Computed values

OH-terminated amorphous SiO2 (4.1 OH nm⁻²), band of the bend of OH bonded to Si (the lower in wavenumber of 2 such; 2 modes per cell) at the reacting site before the step O-H* + O-HfBr3* → (O)2HfBr2* + HBr (earlier: HfBr4 binds at O-H and loses Br as HBr), 1.5 nm² per periodic cell
functional: PBEsol
remark: not checked against measurements; one small patch, and a learned potential made the glass; rough, from few k-points
sum of the two in-plane components of the infrared intensity per cell: 560 km/mol